Compound	Case	Method	Remark	¹⁷O quadrupole coupling constant (C_Q) [MHz]
a-InGaZnO4 cooled at a rate of 270 × 10¹² K/s	O atom (bonded to 2 In and 1 Ga; 3.41 Å from the defect) at interstitial H (charge -1; as a hydroxyl; nearest metals Ga at 2.4 Å, In at 2.5 Å, Zn at 2.5 Å, In at 2.8 Å and In at 2.8 Å)	HSE06 on r2SCAN geometries	such values missed their lab check; a learned potential made the glass; metals trap two of the electrons, and in HSE06 such forms are almost never as stable as charge +1; includes a lasting rearrangement of the glass	4.72